DFT results

Q: What does GGA-PBEsol give for the step along [0001] on the (10-10) surface of Co [P63/mmc] (unreconstructed, terrace ending in a close pair of planes, one layer high, from the vicinal (3-1-20) surface with terraces 6.1 Å wide, second lowest-energy edge termination in PBEsol, whose least coordinated atom is Co with 5 neighbours, for the Co atom with 8 neighbours within 2.92 Å)?
A: The z − z_bulk (z along the outward normal of the vicinal surface) is -0.10 angstrom, the mean bond strain with respect to the bulk crystal is -1.5 %, the occupied d-band center relative to the Fermi level is -2.11 eV and the local magnetic moment is 1.80 μ_B.